DFT results

[DFT (LDA)] BaPd2In [Pmmn]: density = 8.02 g/cm³, energy above the lowest-energy combination of other phases = 30 meV per atom, total DOS at the Fermi energy = 0.36 per eV per atom